r2SCAN+rVV10 gives RuSe4 (space group C2/m) an a-axis length of 11.77 Å, a length of lattice vector b of 3.790 Å, a unit cell dimension c of 4.891 Å, a ρ of 6.519 g cm⁻³, a mean nearest-neighbour (NN) spacing of 2.427 Å and an angle β between the conventional lattice vectors a and c of 103.1 °.
DFT (PBEsol) predicts that Li9NSe3 (space group Pm-3m) (fixed Li9NS3 cell) has a photon energy at which the absorption coefficient reaches 10 μm⁻¹ of 4.006 eV, a reflectivity at 589 nm of 18.30 %, a RI at 589 nm of 2.495, a k (589 nm) of 0.003, a RI at 193 nm of 2.263 and a k (193 nm) of 1.932.
SevenNet-0 (machine-learned potential) gives BaCuZnAl (space group R3m) a lowest optical phonon frequency at Γ (imaginary shown as negative) of 60.38 cm⁻¹.
DFT-LDA gives Ti2Ni4SnGa (space group P4/mmm) a density of electronic states g(E) within roughly 0.2 eV on either side of the Fermi level of 0.846 states/eV per atom.